First-principles data

Within MACE-MPA-0 (machine-learned potential), rhombohedral Al3 As1 In2 P4 (space group #160) is found to have an E_form of -0.43 eV/atom.

orthorhombic Fe1 Ni2 (space group #65) was studied in LDA (remark: doubtful: it includes the strain energy of another functional's geometry), where its E_form equals -0.02 eV/atom.

monoclinic Pd1 Si1 W1 (space group #8) was studied in revTPSS (remark: doubtful: it includes the strain energy of another functional's geometry), where its E_form equals -0.17 eV/atom.

tetragonal Cd1 Cu2 O4 Si1 (space group #99) was studied in rVV10, where its E_form equals -0.82 eV/atom.

cubic Ag2 Ga1 Pt1 (space group #216) was studied in PBE, where its E_form equals -0.15 eV/atom.

Within SevenNet-0 (machine-learned potential), hexagonal Ge1 Sn1 (space group #194) is found to have an E_form of 0.14 eV/atom.

In8P3As5 (space group P2) was studied in r2SCAN, where its E_form equals -0.38 eV/atom.

Within PBE, HfWO4 (space group Pc) is found to have an E_form of -2.49 eV/atom.

GaB2N3 (space group Imm2) was studied in PBEsol, where its E_form equals -0.92 eV/atom.

Within PBEsol, tetragonal Hf2 O9 Pb3 Zr1 (space group #123) is found to have an E_form of -2.59 eV/atom.

rhombohedral Ag2 Cl1 H1 (space group #166) was studied in PBE, where its E_form equals -0.03 eV/atom.

Within PBE, tetragonal O5 Ta1 V1 (space group #129) is found to have an E_form of -2.61 eV/atom.